At the ωB97M-V//ωB97X-D3(BJ) level, gaseous SiH2Br2 (name: dibromosilane) shows a vertical ionization potential of 10.83 eV and a first adiabatic ionization energy of 10.30 eV.
At the B2GP-PLYP-D3(BJ)//ωB97X-D3(BJ) level, gaseous RuCl (name: ruthenium monochloride) (remark: not checked against measurements; includes a large, rough spin-orbit shift) shows a vertical ionization potential of 8.29 eV, a first adiabatic ionization energy of 8.18 eV and an EA_adiab of 1.40 eV.
At the B2GP-PLYP-D3(BJ)//ωB97X-D3(BJ) level, gaseous TeMe(SMe) (name: (methanethiolato)(methyl)tellurium) (remark: not checked against measurements) shows a vertical ionization potential of 8.08 eV, a first adiabatic ionization energy of 7.58 eV, an EA_adiab of 0.58 eV and a vertical detachment energy of the anion of 1.46 eV.
According to B2GP-PLYP-D3(BJ)//ωB97X-D3(BJ), gaseous ZrF4(py) (name: tetrafluoro(pyridine)zirconium) (remark: not checked against measurements) has a vertical ionization potential of 10.67 eV, an adiabatic ionization potential (cation consists of loosely bound fragments) of 10.01 eV, a vertical electron affinity EA_v of 0.27 eV, an EA_adiab of 0.91 eV and a vertical detachment energy of the anion of 1.50 eV.
According to PBE0-D3(BJ)//ωB97X-D3(BJ), gaseous GaFI2 (name: fluorodiiodogallium) has a vertical ionization potential of 9.76 eV.
At the B2GP-PLYP-D3(BJ)//ωB97X-D3(BJ) level, gaseous Ru(EtCp)Et (name: ethyl(ethylcyclopentadienyl)ruthenium) (remark: not checked against measurements) shows a vertical ionization potential of 6.78 eV, a first adiabatic ionization energy of 6.41 eV, a vertical electron affinity EA_v of 0.23 eV, an EA_adiab of 0.44 eV and a vertical detachment energy of the anion of 0.65 eV.
At the r²SCAN-D4//ωB97X-D3(BJ) level, gaseous AlH2(OMe) (name: dihydrido(methoxo)aluminium) (remark: not checked against measurements) shows a vertical ionization potential of 10.06 eV, a first adiabatic ionization energy of 9.49 eV, an EA_adiab of 0.30 eV and a vertical detachment energy of the anion of 1.02 eV.
At the B2GP-PLYP-D3(BJ)//ωB97X-D3(BJ) level, gaseous ReI5 (name: rhenium pentaiodide) (remark: not checked against measurements; includes a large, rough spin-orbit shift) shows a vertical ionization potential of 8.23 eV.
At the r²SCAN-D4//ωB97X-D3(BJ) level, gaseous SiFBrI (name: bromofluoroiodosilyl radical) (remark: not checked against measurements) shows a vertical ionization potential of 8.82 eV, a vertical electron affinity EA_v of 1.88 eV, an EA_adiab of 2.84 eV and a vertical detachment energy of the anion of 3.44 eV.
At the CCSD(T)//ωB97X-D3(BJ) level, gaseous MoH6 (name: molybdenum hexahydride) (remark: not checked against measurements) shows a vertical ionization potential of 10.70 eV, an adiabatic ionization potential with rearrangement of the cation of 7.67 eV, a vertical electron affinity EA_v of 0.79 eV, an EA_adiab of 1.48 eV and a vertical detachment energy of the anion of 2.57 eV.
At the ωB97M-V//ωB97X-D3(BJ) level, gaseous BiH2 (name: bismuth dihydride) (remark: not checked against measurements) shows a vertical ionization potential of 8.16 eV, a vertical electron affinity EA_v of 1.25 eV, an EA_adiab of 1.29 eV and a vertical detachment energy of the anion of 1.27 eV.
At the ωB97M-V//ωB97X-D3(BJ) level, gaseous Rh(acac) (name: (acetylacetonato)rhodium) (remark: not checked against measurements; a ground state's spin is unsure; spin-contaminated) shows a vertical ionization potential of 7.12 eV, a first adiabatic ionization energy of 6.99 eV, a vertical electron affinity EA_v of 0.27 eV, an EA_adiab of 0.54 eV and a vertical detachment energy of the anion of 0.61 eV.